Computed values

NbCrMnAl5 in I4mm was studied in r²SCAN, where its max. atomic moment equals 2.77 μB, its μ_0M_s equals 0.00 T, its unsigned degree of spin polarisation at EF equals 0.00 % and its energy of the lowest non-ferromagnetic order relative to the ferromagnetic state equals -13 meV per magnetic atom. The (010) surface of Co4Pd in C2/c was studied in r2SCAN+rVV10, where its workfunction equals 4.8 eV. Within r²SCAN, Cu2Mg2ZnO5 in C2/m is found to have a ΔEf of -1.8 eV per atom. The (001) surface of Co3Si in Cmcm was studied in GGA-PBEsol, where its workfunction equals 5.0 eV.